C_Si substitutional defect at the Σ9 (221)/[1-10] symmetric tilt GB in fluorite CoSi2, 0.79 solute atoms per nm²; PBEsol + Landauer transport (remark: the same calculation in r2SCAN missed its lab check on pure metals' clean boundaries; may not be converged); change in specific resistance relative to the clean grain boundary 0.34 fΩ m²; area-specific resistance 2.23 fΩ m²; mean reflection coefficient for electrons 64.7 %; area-normalised Landauer conductance, G/A 0.2897 ×10¹⁵ S/m²
H-terminated Si0.5Ge0.5(100)-(2×1) (one H per dimer atom), C atom (in C9H17N2Zr; bonded to 3 H and N; one of 4 alike) of the adsorbed product of the step Si-H* + ZrCp(NMe2)3 → Si-Zr(C5H5)(NMe2)2* + HNMe2, coverage 0.82 per nm²; r2SCAN on r2SCAN+rVV10 geometries (remark: one random arrangement of the alloy; the product may have lower forms); Q_Bader of C (ground state) 0.32 e; Q_Bader of C (final state, incl. core-hole charge) -0.76 e; Bader electrons gained by the adsorbate upon core-hole creation (overestimates the charge transfer) 0.15; highest minus lowest initial-state C 1s core-level shift (CLS) among like atoms 0.39 eV
elementary step Si2H6* → SiH3SiH2* + H* on the Si termination of tetragonal MoSi2(112) at 5.6 nm⁻² I precoverage, 1.24 nm² cell; RPBE//rev-vdW-DF2 (remark: not checked against measurements; the surface itself rearranges; the layer rearranges into a higher form than its reference, and a lower one may exist; the search may have missed a lower arrangement of the layer); ΔE of reaction with adsorbates at infinite separation 0.70 eV
Si (space group Fd-3m), ordered substitutional alloy with N occupying 1/16 of the Si sites, neutral Si15N cell of symmetry R3m, in shear on (111) along [11-2], other stresses relaxed; r²SCAN (remark: the structure may change to another form before the highest stress; the cell distorts with no load, and only one orientation of that was followed); interatomic distance of the Si-Si neighbours stretched most by the load at 37.6% strain in shear 2.519 Å
wurtzite ZnO, clean (10-10) surface, ordered monolayer of the thiol C6H5F9S (R-SH → RS* + H*, R = 1H,1H,2H,2H-perfluorohexyl, H* on a surface anion), 2.98 molecules per nm², 1 per cell; rev-vdW-DF2 (remark: this kind of calculation missed its lab check); adlayer thickness from the outermost atom of the uncoated surface to that of the adsorbates, disregarding hydrogen 8.2 Å
Ta on Hf's site beside a vacancy of S in free-standing monolayer 1T-HfS2; rev-vdW-DF2 (remark: depends on the cell's size; a carrier spreads over the cell; not checked against measurements); formation energy when neutral (from bcc Ta, hcp Hf and α-S) 5.31 eV
ordered Ga0.25Al0.75P (space group P-43m), point defect K_Al, an ordered alloy; HSE; K–P nearest-neighbour bond length for charge +3 3.02 Å; magnitude of the K displacement from its lattice site for defect charge +3 0.94 Å; K–P nearest-neighbour bond length for charge +1 2.85 Å; magnitude of the K displacement from its lattice site for defect charge +1 0.67 Å; K–P nearest-neighbour bond length for charge 0 2.78 Å; magnitude of the K displacement from its lattice site for defect charge 0 0.68 Å
SiH3Cl adsorbed on the CH3O-precovered Si-terminated NbSi2(10-12) surface (7.8 CH3O/nm²), 1.53 nm² cell; r2SCAN+rVV10//rev-vdW-DF2 (remark: the same calculation in rev-vdW-DF2 missed its lab check on clean surfaces; the surface itself rearranges; an adsorbed state may be short-lived; it may split as it lands; it binds differently on the clean surface); adsorption energy difference from the bare surface (positive if weaker) 0.79 eV